First-principles data

With r2SCAN, we obtain for Co3Rh5 in R-3m, No. 166 a bulk modulus of 239 GPa.

Calculations on B2CoMgO5 in P-1, No. 2 with r²SCAN+U yield a volume of 10 Å³ per atom.

With r2SCAN, we obtain for CuLa2O5Y in Pmmm, No. 47 a calculated band gap of 0.7 eV.

With r2SCAN, we obtain for N2W in P-6m2, No. 187 a formation energy of -0.4 eV per atom.

With r²SCAN+rVV10, we obtain for Cd3F3H4O5Tl in P1, No. 1 a bulk modulus of 95 GPa.

Calculations on Br6CCs7N in P1, No. 1 with HSE06 yield a calculated band gap of 5.8 eV.

Calculations on ordered GaSb0.5P0.5 in I-42d, No. 122 with a fit to the RPA's screening (on r²SCAN's bands) yield an inverse range of the screening of 1.19 Å⁻¹.

With r2SCAN, we obtain for the (311) surface of TeO3 in Fd-3m (remark: may be polar) a surface energy of 1.1 J/m².

With r²SCANh, we obtain for chalcopyrite AgInS2 in I-42d a calculated least direct gap of 1.47 eV and a density of 4.85 g/cm³. In the lab, AgInS2 (I-42d) shows a band gap of 1.9 eV (chalcopyrite, direct, at unspecified low temperature, electroreflectance) and a density of 5 g/cm³ (chalcopyrite, X-ray).

With r2SCAN, we obtain for Ba2CoCuN2 in P2/c, No. 13 a formation energy of -0.5 eV per atom.

With HSE06, we obtain for Mg3Al3N5 in R3m a volume of 11 Å³ per atom.

Calculations on GeO6Tc2 in P-31m, No. 162 with HSE06 yield a largest atomic moment of 1.44 μB and a magnetisation of 0.00 T.

With r2SCAN, we obtain for ordered Cs0.5Li0.5FeSe2 in Pma2, No. 28 a volume of 30 Å³ per atom.

With a learned potential, harmonic, on a structure that the potential relaxed and DFT didn't, we obtain for GeS5Sc2 in C2/m, No. 12 a lowest optical phonon at Γ (negative if imaginary) by a learned potential of 72 cm⁻¹, a highest phonon at Γ without the LO shift by a learned potential of 461 cm⁻¹, a lowest phonon among the waves that double the cell (negative if imaginary) by a learned potential of 40 cm⁻¹, a most imaginary phonon (negative, or 0 if there is none) by a learned potential of 0 cm⁻¹, a top of the phonon spectrum by a learned potential of 464 cm⁻¹ and a mean phonon frequency by a learned potential of 239 cm⁻¹.

Calculations on In5Mn7Ta8 in Pmmm, No. 47 with r2SCAN yield a density of 11.66 g/cm³, an energy above competing phases of 35 meV/atom, a cohesive energy of 4.97 eV/atom and a states at Fermi level of 0.34 per eV per atom.

With r2SCAN, we obtain for Mn2O6Ti in P42/mnm, No. 136 a largest atomic moment of 2.41 μB, a magnetisation of 0.00 T and a lead of parallel spins over the best other order of -34 meV per magnetic atom.